Computed values

MnPt₃O₈, chromium substitutional on platinum in a sheet, 1-in-9 replacement by HISS -> computed HOMO-LUMO energy gap ΔEHL 2.353 eV, total magnetization of the cell 11 μB, maximum local spin moment 2.889 μB
Ga₇P₄Sb₃ (Cm), silicon substitutional on antimony (site 1 of 3), 1-in-9 replacement by DFT-HSE06 -> computed HOMO-LUMO energy gap ΔEHL 0.000 eV
ordered MoS₀.₂₅Se₀.₅Te₁.₂₅ (P3m1), neutral interstitial fluorine atom, 36-atom supercell by HISS (remark: doubtful: the run may have ended in a false, metastable or unconverged electronic or spin state) -> computed HOMO-LUMO energy gap ΔEHL 0.000 eV, total magnetization of the cell 0.500 μB, maximum local spin moment 1.002 μB
HP2-SiS₂, rhodium substitutional on silicon (site 3 of 3), 1-in-12 replacement by DFT-r2SCAN -> computed HOMO-LUMO energy gap ΔEHL 0.619 eV
ordered Sn₀.₅Ge₀.₅Se₀.₅Te₀.₅ (Pm), neutral germanium-site vacancy, 32-atom supercell by DFT-HSE06 -> computed HOMO-LUMO energy gap ΔEHL 0.000 eV
La3MoO6 (R-3), neutral Mo vacancy (site 1 of 2), 40-atom cell by DFT-PBEsol (remark: not the ground state) -> computed HOMO-LUMO energy gap ΔEHL 0.021 eV
In5Ga3As4Sb4 (P1) by DFT-HSE06 -> computed HOMO-LUMO energy gap ΔEHL 0.019 eV
Be₂CuGaS₄ (I4̄2m), tin substitutional on gallium, 1-in-4 replacement by GAM -> computed HOMO-LUMO energy gap ΔEHL 0.000 eV
KAgRuF₆ (P312) by LC-ωPBE -> computed HOMO-LUMO energy gap ΔEHL 8.535 eV, maximum local spin moment 1.425 μB
kesterite-type Cu₂ZnSnS₄, hafnium substitutional on zinc, 1-in-5 replacement by DSH -> computed HOMO-LUMO energy gap ΔEHL 0.099 eV
Pb4AsI5 (P-1), neutral Pb-on-I antisite (site 1 of 3), 30-atom cell by DFT-r2SCAN -> computed HOMO-LUMO energy gap ΔEHL 0.000 eV
Ga₂AlBAs₄ (R3m), neutral aluminum-site vacancy, 72-atom supercell by r²SCAN+rVV10 -> computed HOMO-LUMO energy gap ΔEHL 0.000 eV
Cs₆Fe₂O₅ (Cm), aluminum substitutional on iron (site 1 of 2), 1-in-4 replacement by SCAN0 -> computed HOMO-LUMO energy gap ΔEHL 2.120 eV, total magnetization of the cell 3 μB, maximum local spin moment 3.608 μB
ordered In₀.₅Ga₀.₅As₀.₂₅Sb₀.₇₅ (Pm), zinc substitutional on indium (site 2 of 2), 1-in-8 replacement by rev-vdW-DF2 -> computed HOMO-LUMO energy gap ΔEHL 0.000 eV
beta-GaSe (P63/mmc), Sn substituting for Se, 1 in 16 by HSE06+D3(BJ) -> computed HOMO-LUMO energy gap ΔEHL 0.000 eV
InSiTe₃ (P3̄1m), rhodium substitutional on tellurium, with 16.7% rhodium by HSE06+D3(BJ) -> computed HOMO-LUMO energy gap ΔEHL 0.000 eV
CuC₃NH₄I, neutral hydrogen-site vacancy (site 4 of 4) in a sheet, 40-atom supercell by DFT-HSE06 -> computed HOMO-LUMO energy gap ΔEHL 1.305 eV, total magnetization of the cell 1 μB, maximum local spin moment 0.128 μB
InGa3Te2Se2 (R3m) by DFT (LDA) -> computed HOMO-LUMO energy gap ΔEHL 0.073 eV
Hf₃Ni₄As₄ (Fmm2), neutral nickel-on-arsenic antisite (site 2 of 2), 33-atom supercell by DFT-HSE06 -> computed HOMO-LUMO energy gap ΔEHL 0.000 eV
Ca₂RuAgO₆ (R3), potassium substitutional on calcium (site 1 of 2), 1-in-14 replacement by DFT-HSE06 (remark: doubtful: the run may have ended in a false, metastable or unconverged electronic or spin state) -> computed HOMO-LUMO energy gap ΔEHL 0.000 eV
Ba₃SiCl₂ (Immm), tellurium substitutional on chlorine, 1-in-10 replacement by DFT-r2SCAN -> computed HOMO-LUMO energy gap ΔEHL 0.000 eV
TiPdSi (Pnma), zinc substitutional on palladium, with 25% zinc by DFT-HSE06 -> computed HOMO-LUMO energy gap ΔEHL 0.000 eV
orthorhombic CaTiO₃ (Pnma), bismuth substitutional on calcium, with 25% bismuth by DFT-HSE06 -> computed HOMO-LUMO energy gap ΔEHL 0.000 eV, maximum local spin moment 0.266 μB
stannite BeCu₂SnS₄, chlorine substitutional on sulfur, 1-in-16 replacement by SG4 -> computed HOMO-LUMO energy gap ΔEHL 0.000 eV
wolframite-type GaTaO₄, nickel substitutional on gallium, with 12.5% nickel by DD-r²SCANH -> computed HOMO-LUMO energy gap ΔEHL 2.827 eV, total magnetization of the cell 3 μB, maximum local spin moment 2.250 μB
InGaNAs (Pmc2₁), silicon substitutional on nitrogen, 1-in-8 replacement by DFT-HSE06 -> computed HOMO-LUMO energy gap ΔEHL 0.109 eV, total magnetization of the cell 1 μB, maximum local spin moment 0.195 μB
Zn2SiO4 (I-42d), As substituting for Zn, 1 in 8 by DD-RSH-CAM -> computed HOMO-LUMO energy gap ΔEHL 3.850 eV, total magnetization of the cell 1 μB, maximum local spin moment 0.452 μB
ordered W₀.₈Mo₀.₂S₂ (R3m), neutral sulfur-site vacancy (site 6 of 10), 45-atom supercell by HSE06+D3(BJ) -> computed HOMO-LUMO energy gap ΔEHL 0.561 eV
Ge₂Si₇C (Imm2), tin substitutional on germanium (next to 2 C and 2 Si), with 10% tin by DFT-PBEsol -> computed HOMO-LUMO energy gap ΔEHL 0.000 eV
CaSb15Te12 (R3m) by SOGGA -> computed HOMO-LUMO energy gap ΔEHL 0.000 eV
Mg3BN3 (P4/mmm), P substituting for N (6-fold site), 1 in 24 by DFT-r2SCAN -> computed HOMO-LUMO energy gap ΔEHL 0.090 eV
TiS₂ (I4₁/amd), molybdenum substitutional on titanium, 1-in-8 replacement by DFT-HSE06 -> computed HOMO-LUMO energy gap ΔEHL 0.000 eV